Relaxed structures from a DFT study of interstitial O near the interface of SiO2 on Si0.75Ge0.25(110) strained to Si

They can include metastable forms and reference structures, such as a clean host or a free molecule. Learned potentials proposed many of the starting structures, and made any amorphous part.

A periodic cell (Ge24H6O74Si128, charge -1, net moment 1 μB), relaxed in r2SCAN:
232
Lattice="10.8886 0 0 0 11.5491 0 -0.1192 0.8476 31.2664" pbc="T T T"
Si 1.492 4.062 0.546
Si 1.496 0.31 0.608
Si 7.931 2.146 0.646
Si 1.464 7.883 0.639
Si 2.848 6.006 0.674
Si 7.959 6.059 0.673
Si 2.726 9.868 0.692
Si 2.9 2.187 0.78
Si 6.716 8.028 0.842
Si 8.086 9.925 0.808
Si 6.635 0.199 0.86
Si 6.676 4.116 0.852
Si 0.006 0.304 2.488
Si 9.494 2.2 2.453
Si 0.016 4.114 2.452
Si 9.502 6.023 2.473
Ge 0.02 7.952 2.557
Si 9.545 9.925 2.616
Si 4.017 6.044 2.7
Si 3.983 9.907 2.68
Si 5.349 0.244 2.783
Si 4.046 2.175 2.788
Ge 5.39 4.12 2.814
Ge 5.384 7.995 2.775
Si 1.237 0.285 4.518
Si 8.162 2.205 4.456
Si 1.287 4.171 4.477
Si 8.201 6.057 4.487
Si 6.791 0.303 4.608
Ge 2.611 2.21 4.637
Si 6.862 4.143 4.647
Si 2.663 6.059 4.588
Si 1.3 7.957 4.593
Si 6.825 7.96 4.639
Ge 2.639 9.917 4.619
Ge 8.184 9.917 4.587
Si 9.5 6.118 6.447
Si 5.466 0.292 6.547
Si 10.853 0.279 6.481
Ge 9.469 2.205 6.471
Ge -0.015 4.183 6.48
Si 5.48 4.181 6.54
Si 4.091 6.078 6.466
Si -0.025 8.01 6.526
Si 5.437 8.009 6.525
Si 4.089 9.939 6.534
Ge 4.089 2.247 6.569
Si 9.519 9.925 6.553
Ge 1.363 0.336 8.427
Si 1.35 4.16 8.45
Ge 2.722 6.104 8.42
Ge 8.127 6.111 8.396
Si 1.353 8.055 8.436
Si 6.803 0.325 8.47
Si 8.132 2.249 8.464
Si 2.719 2.28 8.506
Si 6.781 4.156 8.475
Si 6.765 8.067 8.453
Si 2.745 9.936 8.467
Si 8.155 9.958 8.463
Si 9.558 10.001 10.347
Ge 5.429 0.347 10.428
Si -0.003 0.37 10.39
Si 4.026 2.274 10.437
Si 9.505 2.274 10.38
Si 0.015 4.155 10.384
Ge 5.422 4.2 10.438
Ge 9.572 6.131 10.355
Si 4.09 6.165 10.359
Si 0.03 8.1 10.383
Si 5.442 8.063 10.38
Si 4.052 9.945 10.42
Si 1.353 0.357 12.314
Si 8.166 2.324 12.325
Si 1.349 4.193 12.325
Ge 8.17 6.134 12.339
Ge 2.676 6.165 12.258
Si 1.315 8.12 12.348
Si 6.833 8.112 12.254
Ge 8.203 10.029 12.295
Si 6.816 0.409 12.373
Si 2.702 2.276 12.37
Si 6.788 4.201 12.394
Si 2.715 9.996 12.36
Ge 4.18 6.252 14.14
Si 5.526 8.187 14.153
Si 5.458 0.388 14.295
Si 4.093 2.284 14.273
Ge 9.555 2.401 14.287
Si 5.435 4.207 14.326
Si 0.162 4.305 14.345
Si 9.571 6.141 14.266
Si 10.833 8.094 14.269
Si 4.063 10.033 14.311
Si 9.468 9.98 14.308
Ge -0.028 11.917 14.276
Ge 8.107 6.119 16.149
Si 1.31 0.442 16.234
Si 2.833 2.19 16.234
Si 3.157 6.747 16.201
Si 6.692 8.072 16.174
Si 8.07 9.975 16.208
Si 2.619 10.106 16.229
Ge 8.213 2.3 16.328
Si 1.627 4.152 16.257
Si 6.722 4.193 16.293
Ge 1.257 8.148 16.254
Si 6.773 11.911 16.252
O 2.797 5.237 16.765
Si 4.749 7.895 17.54
Si 9.538 5.947 18.012
Si 0.265 4.244 18.073
Si 9.447 9.978 18.09
Si 4.13 2.212 18.217
Si 9.778 2.35 18.192
Si 10.7 7.992 18.199
Si 3.871 10.018 18.199
Si 0.006 11.828 18.19
Si 5.422 11.768 18.184
Si 5.536 4.113 18.362
Si 4.778 6.226 19.126
O 8.592 5.45 19.286
H 3.173 2.181 19.366
O 1.161 4.461 19.465
O 8.586 10.091 19.492
O 6.333 11.504 19.537
O 8.96 2.721 19.581
O 6.588 3.735 19.59
O 0.886 11.61 19.575
O 3.275 6.09 19.748
O 3.082 10.186 19.664
Si 8.117 4.052 19.967
O 5.823 6.751 20.28
Si 7.359 10.6 20.389
Si 2.002 5.412 20.467
Si 0.285 7.946 20.487
Si 1.775 10.648 20.523
O 1.067 6.614 21.014
O 6.678 9.247 20.983
O 1.009 9.307 21.009
H 9.834 7.913 21.116
Si 6.018 7.841 21.439
O 8.327 4.243 21.528
O 7.921 11.588 21.541
O 2.503 4.532 21.724
O 2.022 11.458 21.902
O 4.585 8.212 22.106
O 3.098 2.104 22.614
O 4.973 3.964 22.582
O 6.885 7.077 22.58
Si 3.372 3.692 22.765
O 6.61 1.963 22.93
Si 7.648 0.729 22.97
Si 8.765 4.596 23.011
Si 2.104 0.947 23.14
O 9.205 6.159 23.172
O 10.002 3.676 23.468
O 9.036 1.208 23.628
O 0.7 1.604 23.626
Si 6.11 3.355 23.583
Si 8.078 7.229 23.653
Si 4.408 8.315 23.705
O 8.356 8.838 23.757
O 7.406 4.286 23.862
O 6.967 11.149 23.88
O 3.126 9.214 24.046
Si 10.19 2.212 24.14
O 2.974 4.05 24.304
O 4.133 6.822 24.285
H 0.327 9.607 24.284
O 5.75 8.946 24.372
O 2.689 11.724 24.445
Si 7.177 9.697 24.515
O 5.367 3.186 25.026
Si 2.363 10.243 25.033
O 0.769 9.955 25.061
O 7.784 6.807 25.194
Si 3.947 3.752 25.577
O 10.042 2.421 25.752
Si 3.627 6.633 25.815
O 2.022 6.837 25.907
O 10.295 7.089 26.131
O 7.572 9.923 26.062
O 9.082 4.814 26.353
O 4.084 5.174 26.354
Si 8.835 6.412 26.363
O 3.302 2.63 26.524
O 4.34 7.819 26.638
O 2.876 10.046 26.558
H 6.6 12.243 26.556
Si 9.455 3.354 26.946
Si 0.801 6.997 26.947
Si 6.739 10.887 27.083
Si 4.045 9.247 27.345
O 5.302 10.227 27.303
O 8.118 2.747 27.638
O 8.214 6.996 27.724
O 1.389 1.279 27.767
Si 2.663 2.251 27.946
O 0.817 5.745 27.95
O 1.014 8.287 27.882
O 10.504 3.496 28.174
O 7.476 10.909 28.518
O 9.877 12.024 28.545
O 2.184 3.614 28.685
O 9.68 9.426 28.709
Si 0.779 4.408 28.825
O 3.733 1.454 28.863
O 7.366 4.917 28.93
O 3.81 8.835 28.894
Si 0.555 12.109 28.948
Si 7.446 3.319 29
Si 7.434 6.513 29.042
Si 0.356 9.167 29.049
O 5.922 2.806 29.073
O 5.931 7.127 29.089
O 1.118 10.598 29.115
Si 8.951 10.816 29.118
Si 4.796 2.043 29.931
Si 4.767 7.953 29.871
O 8.306 2.887 30.314
O 8.321 6.936 30.337
O 0.69 1.331 30.367
O 0.525 4.772 30.38
O 0.475 8.498 30.511
O 3.805 6.926 30.673
O 8.911 10.905 30.724
O 5.513 0.887 30.798
H 3.551 10.738 30.818
O 3.995 3.047 30.912
O 5.52 8.985 30.856
H 5.6 5.019 30.986

A periodic cell (Ge24H6O74Si128, charge -2), relaxed in r2SCAN:
232
Lattice="10.8886 0 0 0 11.5491 0 -0.1192 0.8476 31.2664" pbc="T T T"
Si 1.481 0.3 0.617
Si 1.478 4.052 0.554
Si 1.448 7.873 0.646
Si 7.914 2.135 0.653
Si 2.833 5.996 0.681
Si 7.942 6.044 0.681
Si 2.711 9.857 0.702
Si 2.885 2.175 0.786
Si 8.072 9.912 0.816
Si 6.619 0.186 0.861
Si 6.656 4.103 0.859
Si 6.701 8.016 0.851
Si -0.011 0.291 2.492
Si 9.477 2.185 2.454
Si 0 4.098 2.456
Si 9.485 6.007 2.478
Ge 0.002 7.937 2.563
Si 9.528 9.912 2.623
Si 4 6.03 2.706
Si 3.967 9.892 2.688
Si 5.336 0.229 2.786
Si 4.029 2.159 2.791
Ge 5.373 4.104 2.822
Ge 5.368 7.98 2.783
Si 1.221 0.27 4.519
Si 8.15 2.188 4.458
Si 1.275 4.158 4.479
Si 8.185 6.043 4.495
Si 6.779 0.29 4.61
Ge 2.595 2.193 4.641
Si 2.648 6.044 4.596
Si 1.285 7.941 4.596
Si 6.811 7.945 4.645
Ge 2.623 9.9 4.626
Ge 8.169 9.902 4.596
Si 6.852 4.128 4.652
Si 9.489 6.108 6.448
Si 10.843 0.267 6.483
Ge 9.46 2.199 6.475
Ge -0.021 4.176 6.487
Si 5.474 4.174 6.545
Si 4.084 6.072 6.467
Si 5.429 8.003 6.533
Si 10.853 7.997 6.529
Si 4.081 9.934 6.537
Si 5.46 0.283 6.552
Ge 4.082 2.242 6.572
Si 9.511 9.915 6.558
Ge 1.359 0.338 8.427
Si 1.347 4.158 8.45
Ge 2.716 6.102 8.422
Ge 8.119 6.106 8.397
Si 1.349 8.056 8.433
Si 6.801 0.323 8.473
Si 8.127 2.246 8.474
Si 2.716 2.28 8.512
Si 6.776 4.152 8.475
Si 6.763 8.069 8.455
Si 2.738 9.935 8.47
Si 8.152 9.956 8.47
Si 9.564 10.011 10.347
Ge 5.427 0.345 10.43
Si 0.003 0.379 10.394
Si 4.027 2.275 10.437
Si 9.507 2.28 10.379
Si 0.019 4.156 10.386
Ge 5.421 4.202 10.439
Ge 9.577 6.136 10.352
Si 4.089 6.17 10.36
Si 0.032 8.105 10.384
Si 5.442 8.063 10.382
Si 4.05 9.944 10.415
Si 6.84 8.123 12.248
Si 1.36 0.368 12.311
Si 8.168 2.33 12.32
Si 1.353 4.204 12.326
Ge 8.177 6.144 12.338
Ge 2.679 6.174 12.262
Si 1.317 8.13 12.343
Ge 8.206 10.041 12.293
Si 6.819 0.421 12.368
Si 2.707 2.286 12.371
Si 6.796 4.212 12.388
Si 2.716 10.001 12.355
Ge 4.196 6.274 14.136
Si 5.539 8.212 14.15
Ge -0.02 0.386 14.276
Si 5.466 0.407 14.293
Si 4.105 2.306 14.273
Ge 9.561 2.421 14.281
Si 5.447 4.228 14.32
Si 0.172 4.322 14.348
Si 9.583 6.157 14.263
Si -0.051 8.112 14.265
Si 9.476 10.001 14.305
Si 4.07 10.052 14.305
Ge 8.12 6.142 16.147
Si 1.322 0.469 16.235
Si 2.841 2.216 16.232
Si 1.639 4.181 16.246
Si 3.169 6.771 16.193
Si 6.702 8.094 16.171
Ge 1.27 8.173 16.245
Si 8.079 9.995 16.206
Si 2.63 10.133 16.223
Si 6.782 11.932 16.249
Ge 8.224 2.32 16.327
Si 6.737 4.215 16.283
O 2.81 5.264 16.769
Si 4.755 7.924 17.532
Si 9.552 5.966 18.006
Si 0.28 4.264 18.063
Si 9.459 10.001 18.084
Si 4.142 2.237 18.208
Si 9.792 2.376 18.185
Si 10.713 8.014 18.189
Si 3.874 10.041 18.195
Si 5.427 11.788 18.178
Si 0.016 11.854 18.186
Si 5.547 4.138 18.346
Si 4.79 6.25 19.113
O 8.615 5.474 19.294
H 3.193 2.212 19.365
O 1.173 4.484 19.462
O 8.595 10.11 19.49
O 6.336 11.521 19.538
O 8.974 2.744 19.579
O 6.599 3.764 19.58
O 0.883 11.636 19.584
O 3.086 10.214 19.666
O 3.296 6.106 19.76
Si 8.128 4.074 19.957
O 5.837 6.769 20.275
Si 7.365 10.617 20.381
Si 2.013 5.434 20.462
Si 0.292 7.964 20.475
Si 1.775 10.667 20.52
O 1.081 6.637 21.011
O 1.011 9.325 21.01
O 6.688 9.265 20.99
H 9.845 7.925 21.113
Si 6.027 7.857 21.433
O 8.319 4.255 21.527
O 7.924 11.602 21.541
O 2.501 4.55 21.727
O 2.019 11.468 21.908
O 4.595 8.224 22.106
O 3.091 2.117 22.62
O 4.969 3.972 22.585
O 6.889 7.09 22.579
Si 3.366 3.705 22.764
O 6.603 1.966 22.939
Si 7.645 0.735 22.969
Si 8.759 4.602 23.008
Si 2.099 0.957 23.142
O 9.204 6.163 23.178
O 9.995 3.681 23.469
O 9.03 1.213 23.635
O 0.695 1.612 23.635
Si 6.104 3.361 23.585
Si 8.078 7.235 23.655
Si 4.414 8.32 23.703
O 8.361 8.843 23.764
O 7.403 4.29 23.864
O 6.965 11.151 23.877
O 3.136 9.225 24.046
Si 10.183 2.219 24.143
O 2.969 4.061 24.304
O 4.127 6.828 24.282
H 0.338 9.614 24.259
O 5.755 8.945 24.379
O 2.686 11.735 24.45
Si 7.179 9.701 24.516
O 5.36 3.194 25.028
O 0.771 9.953 25.045
Si 2.364 10.249 25.031
O 7.776 6.811 25.194
Si 3.937 3.757 25.577
O 10.033 2.427 25.755
Si 3.616 6.636 25.81
O 2.01 6.837 25.899
O 10.283 7.087 26.134
O 7.574 9.931 26.063
O 9.067 4.814 26.356
O 4.075 5.179 26.354
Si 8.822 6.413 26.367
O 3.29 2.633 26.52
O 4.326 7.822 26.634
O 2.871 10.051 26.557
H 6.594 12.244 26.563
Si 0.792 6.994 26.945
Si 9.442 3.355 26.951
Si 6.735 10.887 27.087
Si 4.037 9.248 27.346
O 5.298 10.223 27.295
O 8.107 2.744 27.64
O 8.197 6.994 27.727
O 1.377 1.277 27.764
Si 2.652 2.247 27.943
O 0.813 5.741 27.945
O 1.007 8.286 27.876
O 10.493 3.499 28.175
O 7.469 10.903 28.521
O 9.868 12.017 28.549
O 2.175 3.612 28.68
O 9.674 9.421 28.707
Si 0.771 4.407 28.828
O 3.725 1.447 28.853
O 7.347 4.911 28.918
O 3.802 8.835 28.893
Si 0.546 12.105 28.95
Si 7.431 3.313 29.004
Si 7.415 6.506 29.045
Si 0.35 9.162 29.049
O 5.908 2.797 29.07
O 5.911 7.12 29.085
O 1.111 10.593 29.106
Si 8.943 10.808 29.125
Si 4.782 2.032 29.932
Si 4.751 7.946 29.875
O 8.291 2.885 30.315
O 8.302 6.925 30.339
O 0.684 1.324 30.366
O 0.517 4.771 30.379
O 0.47 8.489 30.507
O 3.782 6.922 30.668
O 8.901 10.892 30.729
O 5.5 0.874 30.793
H 3.531 10.727 30.823
O 3.975 3.033 30.907
O 5.509 8.974 30.857
H 5.586 5.006 30.987

A periodic cell (Ge24H6O74Si128, charge -1, net moment 1 μB), relaxed in r2SCAN:
232
Lattice="10.8886 0 0 0 11.5491 0 -0.1192 0.8476 31.2664" pbc="T T T"
Si 1.5 4.075 0.539
Si 1.503 0.322 0.601
Si 7.942 2.162 0.637
Si 1.474 7.896 0.63
Si 2.859 6.019 0.669
Si 7.973 6.081 0.654
Si 2.735 9.881 0.684
Si 2.906 2.201 0.776
Si 6.692 4.136 0.841
Si 6.721 8.044 0.832
Si 8.091 9.943 0.797
Si 6.641 0.218 0.851
Si 9.506 2.213 2.448
Si 0.026 4.13 2.447
Si 0.016 0.316 2.485
Si 9.511 6.039 2.464
Ge 0.033 7.965 2.554
Si 9.554 9.937 2.608
Si 4.028 6.058 2.699
Si 3.994 9.918 2.674
Si 5.358 0.257 2.776
Si 4.058 2.19 2.782
Ge 5.405 4.135 2.805
Ge 5.397 8.008 2.771
Si 1.25 0.295 4.519
Si 8.171 2.216 4.452
Si 1.299 4.18 4.471
Si 8.213 6.067 4.481
Si 6.8 0.31 4.604
Ge 2.626 2.221 4.635
Si 6.869 4.153 4.645
Si 2.678 6.069 4.59
Si 1.313 7.968 4.594
Si 6.835 7.969 4.638
Ge 2.655 9.927 4.616
Ge 8.198 9.925 4.583
Si 9.511 6.121 6.446
Si -0.025 0.282 6.483
Si 5.475 0.292 6.544
Ge 9.477 2.204 6.463
Ge -0.008 4.183 6.468
Si 5.489 4.181 6.542
Si 4.097 6.077 6.482
Si -0.012 8.014 6.53
Si 5.448 8.007 6.528
Si 4.097 9.935 6.536
Ge 4.097 2.243 6.573
Si 9.528 9.925 6.555
Ge 1.365 0.319 8.436
Si 1.355 4.15 8.443
Ge 2.733 6.095 8.445
Ge 8.143 6.108 8.401
Si 6.808 0.311 8.472
Si 8.141 2.236 8.453
Si 2.725 2.268 8.509
Si 6.792 4.151 8.481
Si 1.356 8.041 8.452
Si 6.768 8.053 8.468
Si 2.752 9.923 8.47
Si 8.166 9.945 8.467
Si -0.007 0.335 10.402
Ge 5.423 0.32 10.426
Si 9.508 2.245 10.376
Si 4.037 2.262 10.442
Si 0.012 4.14 10.367
Ge 5.436 4.188 10.447
Si 4.091 6.143 10.396
Ge 9.571 6.117 10.37
Si 5.443 8.047 10.4
Si 0.045 8.076 10.409
Si 4.049 9.922 10.434
Si 9.547 9.962 10.372
Si 1.373 0.338 12.321
Si 8.137 2.261 12.299
Si 1.343 4.167 12.302
Ge 2.705 6.13 12.326
Ge 8.155 6.119 12.344
Si 6.78 8.066 12.318
Ge 8.199 9.969 12.334
Si 6.8 0.346 12.378
Si 2.714 2.262 12.373
Si 6.798 4.164 12.406
Si 1.339 8.087 12.385
Si 2.734 9.976 12.392
Ge 9.492 2.305 14.249
Si -0.001 4.215 14.218
Si 4.099 2.252 14.284
Si 5.465 4.157 14.346
Si 9.546 6.14 14.269
Ge 4.142 6.158 14.289
Si 0.004 8.047 14.333
Si 5.479 8.112 14.251
Si 9.539 9.955 14.312
Ge 0.024 11.897 14.291
Si 5.462 11.908 14.315
Si 4.078 9.992 14.352
Si 1.485 4.165 16.015
Si 2.824 2.254 16.241
Si 2.769 6.069 16.212
Ge 8.104 6.128 16.166
Si 6.767 8.136 16.196
Si 8.133 10.02 16.18
Si 1.384 11.937 16.249
Ge 8.242 2.322 16.334
Si 6.73 4.197 16.332
Ge 1.351 8.01 16.34
Si 2.682 10.006 16.29
Si 6.804 11.938 16.262
O 3.599 5.718 17.543
Si 5.178 8.228 17.866
Si 0.334 4.291 17.995
Si 9.561 5.95 18.012
Si 9.451 9.992 18.098
Si 4.151 2.344 18.219
Si 9.87 2.367 18.169
Si 10.692 7.997 18.221
Si 3.956 10.151 18.246
Si 0.042 11.815 18.189
Si 5.444 11.912 18.189
Si 5.589 4.197 18.441
Si 4.607 6.249 18.941
O 1.281 4.523 19.337
O 8.643 5.426 19.289
H 3.189 2.228 19.359
O 8.55 10.12 19.466
O 6.337 11.592 19.544
O 9.055 2.713 19.558
O 6.663 3.682 19.595
O 0.903 11.582 19.579
O 3.166 10.283 19.705
Si 8.184 4.021 19.962
O 3.3 6.227 19.961
O 5.747 6.813 20.186
Si 7.33 10.629 20.381
Si 2.006 5.444 20.468
Si 0.281 7.948 20.511
Si 1.816 10.649 20.54
O 0.953 6.551 21.018
O 1.12 9.259 20.977
O 6.639 9.291 20.984
H 9.844 8.023 21.161
Si 5.951 7.854 21.365
O 8.41 4.188 21.522
O 7.922 11.602 21.537
O 2.416 4.475 21.703
O 1.997 11.459 21.926
O 4.545 8.265 22.087
O 6.822 7.102 22.538
O 3.095 2.093 22.639
O 4.93 3.981 22.552
Si 3.332 3.691 22.744
O 6.582 1.985 22.895
Si 7.635 0.761 22.952
Si 8.763 4.617 23.004
O 9.162 6.192 23.13
Si 2.08 0.952 23.156
Si 6.081 3.378 23.539
O 9.999 3.736 23.537
O 9.008 1.273 23.616
O 0.685 1.639 23.628
Si 8.017 7.247 23.604
Si 4.379 8.346 23.678
O 8.306 8.852 23.735
O 7.376 4.316 23.813
O 6.959 11.191 23.882
Si 10.178 2.244 24.144
O 3.078 9.208 24.06
O 2.948 4.069 24.287
O 4.126 6.848 24.272
O 5.704 8.995 24.369
Si 7.143 9.725 24.489
O 2.656 11.742 24.477
H 0.29 9.243 24.905
O 5.352 3.211 24.994
O 0.718 10.1 24.966
Si 2.327 10.255 25.033
O 7.773 6.817 25.164
Si 3.932 3.77 25.546
O 10.04 2.422 25.767
Si 3.627 6.651 25.797
O 2.017 6.866 25.905
O 7.546 9.935 26.045
O 10.297 7.122 26.113
O 4.067 5.187 26.336
Si 8.828 6.435 26.327
O 9.095 4.839 26.35
O 3.3 2.651 26.512
O 4.345 7.817 26.646
O 2.858 10.027 26.557
H 6.575 12.258 26.553
Si 9.454 3.372 26.938
Si 0.797 6.999 26.946
Si 6.722 10.898 27.069
Si 4.039 9.248 27.337
O 5.288 10.24 27.318
O 8.111 2.774 27.631
O 8.216 7.016 27.699
O 1.397 1.289 27.766
Si 2.668 2.268 27.931
O 0.806 5.75 27.946
O 0.997 8.294 27.879
O 10.494 3.506 28.18
O 7.474 10.927 28.501
O 9.88 12.04 28.539
O 2.181 3.624 28.684
O 9.676 9.441 28.708
Si 0.774 4.413 28.822
O 3.741 1.477 28.855
O 7.385 4.943 28.94
O 3.802 8.837 28.893
Si 0.557 12.122 28.942
Si 7.452 3.344 28.995
Si 7.448 6.54 29.024
Si 0.351 9.18 29.047
O 5.926 2.841 29.079
O 5.943 7.148 29.088
O 1.116 10.609 29.117
Si 8.946 10.835 29.102
Si 4.8 2.066 29.922
Si 4.772 7.967 29.863
O 8.314 2.901 30.308
O 8.336 6.969 30.321
O 0.69 1.341 30.365
O 0.529 4.786 30.379
O 0.475 8.511 30.512
O 3.822 6.935 30.677
O 8.908 10.926 30.712
O 5.519 0.91 30.792
H 3.561 10.754 30.812
O 4 3.065 30.911
O 5.519 9.002 30.854
H 5.609 5.032 30.983

A periodic cell (Ge24H6O74Si128, charge -1, net moment 1 μB), relaxed in r2SCAN:
232
Lattice="10.8886 0 0 0 11.5491 0 -0.1192 0.8476 31.2664" pbc="T T T"
Si 1.501 4.099 0.545
Si 1.479 0.317 0.609
Si 7.915 2.156 0.643
Si 7.953 6.069 0.635
Si 1.446 7.897 0.645
Si 2.853 6.037 0.674
Si 2.712 9.877 0.694
Si 2.884 2.198 0.77
Si 6.663 4.129 0.838
Si 6.704 8.033 0.834
Si 8.069 9.932 0.802
Si 6.622 0.206 0.859
Si 9.48 2.194 2.449
Si 0.001 4.112 2.44
Si 10.876 0.294 2.49
Si 9.479 6.017 2.46
Ge 0 7.942 2.562
Si 9.527 9.916 2.612
Si 4.013 6.049 2.704
Si 3.969 9.899 2.68
Si 5.326 0.241 2.776
Si 4.024 2.175 2.783
Ge 5.378 4.117 2.807
Ge 5.38 7.994 2.781
Si 1.215 0.263 4.524
Si 8.141 2.183 4.454
Si 1.264 4.153 4.472
Si 8.177 6.037 4.486
Si 6.765 0.282 4.606
Ge 2.589 2.191 4.637
Si 2.645 6.04 4.589
Si 1.275 7.932 4.6
Ge 2.619 9.892 4.62
Ge 8.164 9.895 4.59
Si 6.837 4.119 4.654
Si 6.803 7.938 4.66
Si 5.434 0.245 6.548
Si 10.827 0.235 6.492
Ge 9.444 2.163 6.468
Si 5.451 4.136 6.55
Ge 10.842 4.145 6.471
Si 4.062 6.033 6.478
Si 9.467 6.079 6.452
Si 10.835 7.967 6.532
Si 4.057 9.889 6.547
Ge 4.057 2.202 6.578
Si 5.41 7.961 6.555
Si 9.489 9.882 6.569
Si 1.309 4.099 8.444
Ge 2.691 6.042 8.436
Ge 8.095 6.055 8.41
Ge 1.319 0.261 8.452
Si 6.763 0.255 8.476
Si 2.676 2.214 8.514
Si 8.098 2.179 8.455
Si 6.751 4.094 8.487
Si 1.31 7.991 8.452
Si 6.722 8.005 8.508
Si 2.709 9.867 8.479
Si 8.123 9.892 8.484
Si 3.983 2.194 10.446
Si 9.464 2.175 10.375
Si -0.039 4.071 10.368
Si 4.053 6.08 10.387
Ge 9.527 6.057 10.382
Si -0.003 8.016 10.411
Si 3.999 9.852 10.441
Si 9.495 9.896 10.39
Ge 5.364 11.801 10.417
Si 10.838 11.814 10.421
Ge 5.389 4.114 10.457
Si 5.399 7.984 10.46
Si 8.081 2.166 12.288
Si 1.29 4.089 12.3
Ge 2.646 6.056 12.292
Si 1.33 11.798 12.341
Si 2.662 2.181 12.381
Si 6.753 4.085 12.422
Ge 8.099 6.047 12.357
Si 1.282 8.015 12.379
Si 6.718 7.988 12.411
Si 2.693 9.887 12.406
Ge 8.129 9.899 12.355
Si 6.728 11.82 12.369
Ge 9.455 2.167 14.216
Si 10.787 4.107 14.182
Ge 4.081 6.072 14.246
Si 4.054 2.17 14.29
Si 9.488 6.057 14.274
Si 10.805 7.988 14.302
Si 9.447 9.873 14.347
Ge 0.008 11.766 14.336
Si 5.414 11.822 14.323
Si 5.415 4.075 14.364
Si 5.421 8.027 14.385
Si 4.03 9.911 14.383
Si 1.34 4.034 15.988
Si 2.52 5.999 15.998
Si 2.768 2.181 16.237
Ge 8.08 6.043 16.199
Ge 8.222 2.201 16.297
Si 6.735 4.086 16.327
Ge 1.24 7.995 16.305
Si 8.07 9.908 16.256
Si 1.387 11.827 16.306
Si 6.756 11.833 16.261
Si 6.691 8.013 16.39
Si 2.723 9.895 16.371
O 3.306 5.686 17.387
Si 0.273 4.229 18.017
Si 9.528 5.907 18.05
Si 4.09 2.193 18.211
Si 9.8 2.312 18.153
Si 10.646 7.964 18.246
Si 9.409 9.976 18.163
Si 0.021 11.779 18.221
Si 5.435 11.805 18.202
Si 5.57 4.014 18.408
Si 5.365 7.989 18.418
Si 4.005 9.966 18.388
Si 4.3 5.944 18.623
O 8.595 5.406 19.329
H 3.17 2.14 19.387
O 1.247 4.448 19.354
O 8.861 2.658 19.463
O 6.405 11.753 19.544
O 8.537 10.172 19.561
O 0.878 11.558 19.617
O 6.547 3.801 19.727
O 6.262 7.8 19.822
O 3.155 10.264 19.791
Si 8.125 3.999 19.985
O 3.384 5.961 19.975
Si 1.987 5.336 20.494
Si 0.296 7.917 20.513
Si 7.438 10.927 20.466
Si 1.787 10.638 20.589
O 1.038 6.544 20.994
O 1.091 9.242 21.014
H 9.865 7.94 21.175
Si 6.183 8.271 21.357
O 6.706 9.801 21.378
O 8.508 4.089 21.527
O 8.095 11.979 21.505
O 2.34 4.402 21.761
O 4.685 8.265 21.998
O 1.953 11.465 21.965
O 7.032 7.27 22.328
O 4.905 4.02 22.576
O 3.143 2.066 22.668
Si 3.322 3.668 22.784
Si 7.709 0.902 22.999
O 6.595 2.065 22.994
Si 8.8 4.643 22.989
O 9.232 6.212 23.049
Si 2.083 0.963 23.185
Si 8.136 7.315 23.524
Si 6.078 3.475 23.574
O 10.025 3.809 23.608
Si 4.479 8.363 23.602
O 0.718 1.709 23.65
O 8.45 8.907 23.72
O 9.034 1.374 23.764
O 7.368 4.441 23.754
O 7.065 11.224 23.801
O 3.215 9.277 23.975
Si 10.239 2.328 24.224
O 4.164 6.882 24.212
O 2.929 4.056 24.317
O 5.837 8.982 24.253
Si 7.247 9.768 24.43
O 2.643 11.75 24.503
H 0.371 9.133 24.798
O 0.773 10.003 24.829
O 5.372 3.333 25.038
Si 2.367 10.226 24.978
O 7.835 6.858 25.07
Si 3.922 3.82 25.583
Si 3.641 6.72 25.744
O 10.148 2.5 25.84
O 2.037 6.992 25.842
O 7.578 9.977 25.999
O 10.31 7.131 26.104
O 9.07 4.865 26.341
O 4.021 5.259 26.328
Si 8.826 6.464 26.294
H 6.631 0.752 26.511
O 3.32 2.688 26.548
O 2.846 9.989 26.512
O 4.412 7.865 26.572
Si 0.826 7.026 26.915
Si 9.466 3.427 26.98
Si 6.743 10.935 27.021
O 5.284 10.309 27.217
Si 4.071 9.275 27.292
O 8.124 2.788 27.633
O 8.168 7.033 27.65
O 1.384 1.306 27.771
O 0.918 5.729 27.844
O 0.988 8.287 27.895
Si 2.664 2.27 27.953
O 10.471 3.592 28.24
O 7.465 10.925 28.466
O 9.867 12.042 28.535
O 2.181 3.615 28.721
O 9.665 9.445 28.699
Si 0.807 4.462 28.822
O 3.839 8.864 28.841
O 3.735 1.46 28.858
O 7.365 4.947 28.908
Si 0.544 12.126 28.943
Si 7.439 3.349 28.993
Si 7.427 6.545 28.996
O 5.915 2.833 29.068
O 5.921 7.147 29.068
Si 0.337 9.184 29.053
O 1.105 10.612 29.101
Si 8.928 10.836 29.095
Si 4.762 7.979 29.846
Si 4.796 2.053 29.925
O 8.291 2.91 30.31
O 8.314 6.968 30.295
O 0.669 1.335 30.369
O 0.563 4.896 30.356
O 0.455 8.52 30.517
O 3.781 6.968 30.647
O 8.869 10.923 30.701
O 5.519 0.895 30.783
O 5.51 9.001 30.846
H 3.532 10.739 30.814
O 3.99 3.045 30.914
H 5.58 5.021 30.978
